DFT results

We ran r2SCAN ΔSCF on r2SCAN+rVV10 geometries on an Al atom (in AlBr2; bonded to 2 Br, and to 3 O of the surface) of the adsorbed product of the step O-H* + AlBr3 → O-AlBr2* + HBr on (0001)-oriented α-Al2O3 with its surface hydroxylated to 15.3 bridging OH per nm² (adsorption density 0.73 nm⁻²) (remark: its lab check passed, but had no case like this; its calibration, in a metal, may not carry over; the product may have lower forms) and found that its core-level Al 2p3/2 binding energy (from the vacuum level of the adsorbate-free surface, calibrated to one measured line) is 78.64 eV. We ran r2SCAN ΔSCF on r2SCAN+rVV10 geometries on an Al atom (bonded to 3 Cl, and to 2 N of the surface) of intact adsorbed AlCl3 on NH2/H-terminated AlN(10-10) (one NH2 on each top-layer Al, one H on each top-layer N) (adsorption density 1.08 nm⁻²) (remark: its lab check passed, but had no case like this; its calibration, in a metal, may not carry over) and found that its core-level Al 2p3/2 binding energy (from the vacuum level of the adsorbate-free surface, calibrated to one measured line) is 78.44 eV. When a surface Al atom (bonded to 6 Ni and 4 Al, and to Mg of the adsorbate; 0.1 Å below the adsorbate-free surface's top heavy atom) beside adsorbed MgCp2 (with a ligand detached from its metal) on bare NiAl(110) surface (adsorption density 1.08 nm⁻²) is calculated with PBEsol ΔSCF on r2SCAN+rVV10 geometries (remark: its lab check passed, but had no case like this; partly dissociated, with a bond stretched by over 18%; its calibration, in a metal, may not carry over), the core-level Al 2p3/2 binding energy (from the Fermi level, calibrated to one measured line) is 72.38 eV. We ran PBEsol ΔSCF on r2SCAN+rVV10 geometries on an Al atom (bonded to 3 C, and to O of the surface) of intact adsorbed AlEt3 on clean anatase TiO2(101) surface (adsorption density 0.86 nm⁻²) (remark: its lab check passed, but had no case like this; its calibration, in a metal, may not carry over; at best metastable, as a reacted form is lower) and found that its core-level Al 2p3/2 binding energy (from the vacuum level of the adsorbate-free surface, calibrated to one measured line) is 77.47 eV.